With r²SCAN, we obtain for BaAuInO4 (barium gold indium oxide) (#11) a formation energy of -1.66 eV/atom. Calculations on Ca1 Cd1 O3 Te1 V1 (#1) with r²SCAN yield a formation energy of -2.26 eV/atom. With r²SCAN, we obtain for BaAu2SiS4 (P422) a formation energy of -0.98 eV/atom. With r²SCAN, we obtain for TiFe2GaC2 (titanium iron gallium carbide) (#194) a formation energy of -0.23 eV/atom. With r²SCAN, we obtain for ScWB4 (scandium tungsten boride) (#65) a formation energy of -0.60 eV/atom. With r2SCAN+rVV10, we obtain for YAlAs2 (yttrium aluminum arsenide) (#140) a formation energy of -0.98 eV/atom. Calculations on Mg2Ta2O5 (magnesium tantalum oxide) (#2) with r²SCAN yield a formation energy of -2.72 eV/atom. Calculations on Sc2WN4 (I4/mmm) with r²SCAN yield a formation energy of -1.27 eV/atom. Calculations on the Rb-Sn-Bi compound RbSnBi (#186) (non-spin-polarized) with r²SCAN yield a formation energy of -0.35 eV/atom. With r2SCAN+rVV10, we obtain for B1 Bi1 Cr1 P1 Te6 (#1) a formation energy of -0.06 eV/atom. With r²SCAN, we obtain for WReFeB6 (tungsten rhenium iron boride) (#62) a formation energy of -0.29 eV/atom. With r2SCAN+U, we obtain for Cu4Fe2O5 (copper iron oxide) (#5) a formation energy of -0.99 eV/atom. Calculations on SnRu2Se4 (Fd-3m) with r2SCAN+rVV10 yield a formation energy of -0.29 eV/atom. Calculations on D019 Fe3Sn (#194) with r²SCAN yield a formation energy of 0.07 eV/atom. With r²SCAN, we obtain for Nb4Mo2AlBi (Pmmm) a formation energy of -0.09 eV/atom. Calculations on K3AlSb2 (Ibam) with r2SCAN+rVV10 yield a formation energy of -0.56 eV/atom. Calculations on the V-Co-Ni compound V6CoNi (#200) with r²SCAN yield a formation energy of -0.16 eV/atom. With r²SCAN, we obtain for LaW2N3 (lanthanum tungsten nitride) (#10) a formation energy of -0.77 eV/atom. With r²SCAN, we obtain for B2 Mo1 O6 Sc1 (#15) a formation energy of -2.72 eV/atom. Calculations on RhTi4N3 (rhodium titanium nitride) (#194) with r²SCAN yield a formation energy of -1.60 eV/atom. With r²SCAN, we obtain for Co3B (I-4) a formation energy of -0.10 eV/atom. Calculations on the Co-Rh-Bi compound CoRhBi (#194) with r2SCAN+rVV10 yield a formation energy of 0.33 eV/atom. With r²SCAN, we obtain for NaZnAl2N3 (P63/mmc) a formation energy of -0.89 eV/atom. Calculations on Au4 Bi3 Ca3 Hf1 In1 (#215) with r²SCAN yield a formation energy of -0.60 eV/atom. With r2SCAN+rVV10, we obtain for K4FeTe3 (P213) a formation energy of -0.93 eV/atom. With PBEsol, we obtain for the Ti-Mn-Al compound Ti5Mn4Al (#123) a formation energy of -0.29 eV/atom. Calculations on Fe1 O4 P1 (#82) with r2SCANh yield a formation energy of -2.18 eV/atom. In the lab, Fe1 O4 P1 (heterosite, Pnma) shows a formation enthalpy of -299.6 kcal/mol, or -2.165 eV/atom. Calculations on the Ti-Mn-Al compound Ti3Mn5Al (#40) with r²SCAN yield a formation energy of -0.18 eV/atom. With r²SCAN, we obtain for Nb15Fe16Sb16 (niobium iron antimonide) (#217) a formation energy of -0.20 eV/atom. With r2SCAN+rVV10, we obtain for MnSc2Se4 (manganese scandium selenide) (#12) a formation energy of -1.67 eV/atom. Calculations on Mg3 O5 Se1 (#14) with r2SCAN+rVV10 yield a formation energy of -2.29 eV/atom. With PBEsol, we obtain for the Zr-Mn-Ga compound Zr2Mn3Ga (#194) a formation energy of -0.31 eV/atom.